First-principles data

rev-vdW-DF2 gives SiH3 on the (110) surface of molybdenum precovered with 7.1 fluorine atoms per nm² (slab cell with a surface area of 1.12 nm²) (remark: the layer rearranges into a higher form than its reference, and a lower one may exist; an adsorbed state may be short-lived) a net QTAIM charge on the adsorbate of -0.46 e, a work function change upon adsorption, ΔΦ of -0.25 eV and a wavenumber of the stiffest harmonic adsorbate mode of 2143 1/cm. rev-vdW-DF2 predicts that RuCp adsorbed on Ru(10-15) has a net QTAIM charge on the adsorbate of -0.21 e, an adsorption-induced work function shift Δφ for a surface area of 1.35 nm² per adsorbate of -0.53 eV and a wavenumber of the stiffest harmonic adsorbate mode of 3115 1/cm. r2SCAN+rVV10 predicts that WCl6 on partially silylated alpha-cristobalite SiO2(101) with 2.4 OSiMe3 and 2.4 OH per nm² (non-dissociative adsorption, θ = 0.61 nm⁻²) (remark: one of several forms of this termination) has a net atoms-in-molecules (Bader) charge on the adsorbate of -0.03 e and a shift in the local vacuum level above the surface upon adsorption of 0.15 eV. r2SCAN+rVV10 gives hexafluoroacetylacetone (enol) adsorbed on amorphous Al2O3 with 7.2 OH per nm² (coverage 0.90 per nm², intact) (remark: one small patch, and a learned potential made the glass; the surface is metastable, as it has a lower form) a net atoms-in-molecules (Bader) charge on the adsorbate of -0.14 e and a shift in the local vacuum level above the surface upon adsorption of 0.03 eV. rev-vdW-DF2 predicts that CHOH adsorbed on Rh(111) precovered with 3.0 CH2CHCH2 per nm² (1.01 nm² cell) has a net QTAIM charge on the adsorbate of -0.18 e, a work function change upon adsorption, ΔΦ of 0.17 eV and a wavenumber of the stiffest harmonic adsorbate mode of 3288 1/cm. r2SCAN+rVV10 predicts that O2 on monoclinic HfO2(001) after fluorination to 7.6 bridging F per square nanometre (non-dissociative adsorption, θ = 0.95 nm⁻²) (remark: one of several forms of this termination; the surface is metastable, as it has a lower form) has a net atoms-in-molecules (Bader) charge on the adsorbate of 0.00 e, a shift in the local vacuum level above the surface upon adsorption of -0.22 eV and an adsorbate spin magnetic moment from Hirshfeld partitioning (absolute value) of 1.95 μ_B. rev-vdW-DF2 gives atomic H adsorbed on Ir(111) precovered with 3.9 CH per nm² (1.03 nm² cell) a net QTAIM charge on the adsorbate of -0.07 e, a work function change upon adsorption, ΔΦ of 0.00 eV and a wavenumber of the stiffest harmonic adsorbate mode of 2108 1/cm. r2SCAN+rVV10 predicts that BuOH adsorbed on bare Cu(111) (coverage 1.14 per nm², intact) has a net atoms-in-molecules (Bader) charge on the adsorbate of -0.03 e and an adsorption-induced work function change of -1.05 eV.